DFT results

barium niobium technetium oxide (Ba3Nb2Tc2O12) (Pn-3m); HSE06; maximum local magnetic moment: 1.67 μB; net magnetization: 0.00 T; ferromagnetic stabilization energy relative to the lowest competing magnetic order: -87 meV per magnetic atom
magnesium vanadium oxide (Mg3VO4) (Pm-3m); r2SCAN; maximum local magnetic moment: 2.15 μB; net magnetization: 0.00 T; ferromagnetic stabilization energy relative to the lowest competing magnetic order: -137 meV per magnetic atom